Calculated properties

| formula | system | method | remark | result |
|---|---|---|---|---|
| wurtzite-type Al0.67Sc0.33N doped with calcium on 8.33% of the cation sites and oxygen on 8.33% of the anion sites | cell and ions relaxed to zero stress, one Al28Sc16Ca4N44O4 SQS cell, single ferroelectric domain | DFT (LDA) | not checked against measurements | 33 component of the piezoelectric stress tensor e 2.70 C/m2; 31 component of the piezoelectric stress tensor e -0.78 C/m2; 15 component of the piezoelectric stress tensor e -0.33 C/m2; e31,f -2.84 C/m2 |
| wurtzite GaN with Sc on 25% of the cation sites | (0001) film at +3% biaxial strain, one quasi-random Ga36Sc12N48 cell, single domain | DFT (r2SCAN) | not checked against measurements | 33 component of the piezoelectric stress tensor e 2.26 C/m2; 31 component of the piezoelectric stress tensor e -0.28 C/m2; 15 component of the piezoelectric stress tensor e -0.09 C/m2; e31,f -1.40 C/m2 |
| polar Pca2₁ HfO2 with cation-site fractions of 6.25% Y and 6.25% Ta | 0 GPa, Hf28Y2Ta2O64 quasirandom supercell, single configuration, single domain, 1-axis on the long axis, 3-axis on the polarization vector as defined from cubic fluorite | DFT-PBEsol | not checked against measurements | 33 component of the piezoelectric stress tensor e -1.36 C/m2; 31 component of the piezoelectric stress tensor e -1.59 C/m2; 32 component of the piezoelectric stress tensor e -1.40 C/m2; 15 component of the piezoelectric stress tensor e -0.22 C/m2; 24 component of the piezoelectric stress tensor e 0.71 C/m2 |
| polar orthorhombic (Pca21) ZrO2 with Ba on 6.25% of the cation sites and compensating vacancies on 3.12% of the O sites | 0 GPa, Zr30Ba2O62 quasirandom supercell, single configuration, single domain, 1-axis on the long axis, 3-axis on the polarization vector as defined from cubic fluorite | hybrid DFT (HSE06) | not checked against measurements | 33 component of the piezoelectric stress tensor e -1.60 C/m2; 31 component of the piezoelectric stress tensor e -2.02 C/m2; 32 component of the piezoelectric stress tensor e -2.52 C/m2; 15 component of the piezoelectric stress tensor e -0.62 C/m2; 24 component of the piezoelectric stress tensor e 0.37 C/m2 |